We ran PBEsol0 on BiSb3Se2S4 in Pm (remark: doubtful: it includes the strain energy of another functional's geometry) and found that its energy of mixing from BiSb3Se6 and BiSb3S6 in the Cm structure is -6.137 meV/atom. When a neutral scandium vacancy defect in ScAlN₂ in Pmn2₁ (simulation box of 32 atoms) is calculated with DFT-HSE06, the computed widest gap near the Fermi level is 1.734 eV, the computed gap between filled and empty levels is 0.824 eV, the net spin moment of the cell is 3 μB and the largest spin moment on one atom is 0.588 μB. We ran PBE+D3 on the (11-20) surface of SrZnAlSi2 in P3m1 (8.3 Å film) (remark: doubtful: it includes the strain energy of another functional's geometry) and found that its surface energy is 0.98 J/m². We ran DFT-PBE on a (010)-oriented VPtNi surface in Imm2 (5.5 Å thick) and found that its work function is 4.49 eV. We ran DFT-PBEsol on a (112̄0)-oriented FePd surface in R3̄m (9.3 Å thick) and found that its net moment is 1.63 μB per atom. When a (100)-oriented Sr₂ZrSnO₆ surface in P4/mbm (11.6 Å thick) is calculated with HSE03, the electron affinity is 3.34 eV. When GaAl3B2AsP5 in Cm is calculated with WC, the hole mass (harmonic mean over directions) is 0.326 m_e. When GeSi₂N₄ in P2₁/m is calculated with PET-OMAD-S (machine-learned potential), the volume is 11.1 Å³ per atom. We ran DFT-PBE on FeTeS in Pmn2₁ and found that its hole mass (harmonic mean over directions) is 0.731 m_e, its shear modulus (Hill average) is 86.02 GPa, its Young's modulus (Hill average) is 206.1 GPa, its Poisson's ratio (Hill average) is 0.198 and its longitudinal speed of sound in a polycrystal is 5.769 km/s. When molybdenum substituting for niobium in Zr₂NbC₂N in P3̄m1 (1 out of 4) is calculated with DFT-PBEsol, the density of states within about 0.4 eV of the Fermi level is 0.271 states/eV per atom. We ran SevenNet-l3i5 (machine-learned potential) on In₂SbBi in P2₁/m and found that its volume is 30.5 Å³ per atom. We ran DFT-PBE on a (110)-oriented FeNi₂ surface in I4/mmm (8.9 Å thick) and found that its mean distance to the nearest neighbour is 2.471 Å, its distance between the film's outermost nuclei is 7.128 Å and its shortest distance between two atoms is 2.457 Å. When a (100)-oriented HfO₂ surface in P4₂/nmc (21.6 Å thick) is calculated with PET-MAD-S 1.6 (machine-learned potential), the surface energy is 1.32 J/m². When a (112̄0)-oriented AlInN₂ surface in R3m (9.9 Å thick) is calculated with DFT-PBEsol, the ionization potential is 5.26 eV. We ran DFT-PBEsol on neutral lithium in an interstitial position in tetragonal PbTiO₃ in P4mm (30 atoms per supercell, pure elements as reference) and found that its defect formation energy is -0.07 eV. We ran PET-OMat-S+D3(BJ) (machine-learned potential) on the (100) surface of NbAs2 in C2/m (4.1 Å film) and found that its surface energy is 1.40 J/m². When the (001) surface of Na3SbS4 in I-43m (7.1 Å film) is calculated with DFT (LDA), the electron affinity is 4.40 eV. When a (001)-oriented YNbO₄ surface in P2/c (10.5 Å thick) is calculated with DFT-PBEsol, the ionization potential is 7.21 eV. When AuYSe₂ in P3m1 is calculated with DFT-PBE, the lattice constant a is 4.556 Å, the lattice constant c is 6.200 Å, the density is 6.611 g/cm³, the mean distance to the nearest neighbour is 2.708 Å and the mean distance from Se to its 4 nearest neighbours is 2.755 Å. We ran DFT-PBEsol on silicon substituting for nitrogen (site 2 of 2) in Sc₂AlN₃ in Immm (6.67% Si doping, in-plane biaxial strain of -1.5%, (001) orientation (pseudocubic {110})) and found that its lattice constant a is 3.015 Å, its lattice constant b is 4.353 Å, its lattice constant c is 9.473 Å, its mean distance from the doped site to its 6 nearest neighbours is 2.368 Å and its change in volume per atom is 2.714 %. When a (010)-oriented VNbO₄ surface in P2₁/c (7.1 Å thick) is calculated with DFT-PBE, the net moment is 0.28 μB per atom. We ran DFT-PBE on Zn₂Sc₃GaO₈ in R3̄m and found that its density is 4.644 g/cm³, its mean distance to the nearest neighbour is 2.043 Å, its lattice constant a is 6.209 Å, its lattice constant c is 14.89 Å, its mean distance from Ga to its 6 nearest neighbours is 2.057 Å and its mean distance from Sc to its 6 nearest neighbours is 2.113 Å. We ran DFT-PBE on a (112̄0)-oriented In₃AsSb₂ surface in P3m1 (6.8 Å thick) (remark: doubtful: it includes the strain energy of another functional's geometry) and found that its surface energy is 0.40 J/m². When a (112̄0)-oriented ferroelectric LiNbO₃ surface (5.2 Å thick) is calculated with DFT (LDA), the electron affinity is 3.10 eV. Experiment gives LiNbO3 (R3c) an electron affinity of 1.5 eV.